formula & symmetry & theory & formation enthalpy [eV per atom] \\
\hline
TaNb2ReOs2 & P-3m1 & DFT (r2SCAN) & -0.29 \\